Computed values

Within r2SCAN, cubic TiSrO₃ [Pm3̄m, cubic] (under uniaxial strain of -2.4% in the [110] direction) (remark: doubtful) is found to have a harmonic average of the effective mass of holes over crystal directions of 1.154 m₀.
Within SCAN, MoCaBa₂O₆ [Fm3̄m, cubic] (under biaxial strain of +3% in the (001) plane) (remark: doubtful) is found to have a harmonic average of the effective mass of holes over crystal directions of 1.898 m₀.
mullite-type Al₄Bi₂O₉ (under biaxial strain of +1% in the (001) plane) was studied in PBE (remark: doubtful), where its harmonic average of the effective mass of holes over crystal directions equals 2.188 m₀.
Within PBE+D3(BJ), ordered Na₃.₅Li₀.₅B₂O₅ [P1, triclinic] (remark: doubtful) is found to have a harmonic average of the effective mass of holes over crystal directions of 6.749 m₀.